Calculated properties

PtBa2O4 (Pbam) was studied in PBEsol (remark: doubtful), where its mean high-frequency relative permittivity equals 6.359 and its mean long-wavelength refractive index equals 2.522.